Calculations on Fe2IrO6 (space group P42/mnm) with r2SCAN+U yield a magnetic moment per atom of 0.00 μ_B/atom.